crystal & case & method & remark & result \\
\hline
HCOOH on the bare (010) surface of orthorhombic NiSi (Pnma, b the shortest lattice parameter) & coverage 0.89 × 10¹⁴ cm⁻², molecular state & vdW-DF2 & not checked against measurements; the thin slab distorts; the surface is metastable, as it has a lower form & adsorption energy (negative if bound) -1.05 eV \\
polar orthorhombic (Pca21) HfO2 with Ca on 3.12% of the cation sites and compensating vacancies on 1.56% of the O sites & clamped to the polar phase's (111) plane at -3% biaxial strain, in its own lowest orientation, one quasi-random Hf31CaO63 cell & HSE06 on r2SCAN+rVV10 geometries & not checked against measurements & highest filled level relative to the polar Pca21 film's (aligned at the anions) 0.00 eV; lowest empty level relative to the polar Pca21 film's (aligned at the anions) -0.02 eV \\
(0001) face of α-quartz (SiO₂) carrying 9.7 geminal silanol groups per square nanometre & ordered monolayer of the silanetriol C11H26O4Si (O-H* + R-Si(OH)3 → O-Si(OH)2R* + H2O, R = 11-hydroxyundecyl), 4.87 molecules/nm², 1 per cell & rev-vdW-DF2 & not checked against measurements; the silanes aren't cross-linked; includes a rearrangement of the surface & reaction energy per molecule (from the uncoated surface and the gas, negative if favourable) -1.29 eV; reaction energy per area (from the uncoated surface and the gas, negative if favourable) -6.3 eV/nm² \\
gas-phase ion-pair dissociation e⁻ + IrCl(NH₂) → Ir(NH₂)⁺ + Cl⁻ + e⁻ & - & PBE0-D3(BJ)//ωB97X-D3(BJ) & not checked against measurements; a ground state's spin is unsure & thermochemical threshold energy at 0 K 8.37 eV \\